compound	symmetry	theory	L* value	color coordinate a*	CIE b*	metric chroma C*ab
AlCo4Hf	F-43m, No. 216	DFT-r2SCAN	78	2	1	2
Sc3N2	P-3m1, No. 164	DFT-r2SCAN	69	3	26	27
WMo4Al	C2/m	DFT-r2SCAN	81	-1	1	1
SnSr3N	Pm-3m, No. 221	r2SCAN+rVV10	51	-5	-11	12
Zr3RhN	Cmcm	DFT-r2SCAN	77	1	8	8
ZnCuCa4	P4/mmm, No. 123	DFT-r2SCAN	88	-6	22	22
SrLa4Al5	P4/mmm	DFT-r2SCAN	82	0.00	-5	5
Pt5MgAs	P4/mmm, No. 123	DFT-r2SCAN	85	-1	1	1